clean NiSi(010) (Pnma setting, b the shortest axis), Br atom (in Br3Ti; bonded to Ti, and to Si of the surface) of reacted TiBr4 (split into Br3Ti (on Ni and Si) and Br (on Si)), surface concentration Γ = 0.89 nm⁻² by RPBE ΔSCF on r2SCAN+rVV10 geometries (remark: its lab check passed, but had no case like this; the thin slab distorts; the surface is metastable, as it has a lower form; other products may be lower) -> Br 3d5/2 core-level binding energy relative to EF (calibrated against one experimental peak) 69.21 eV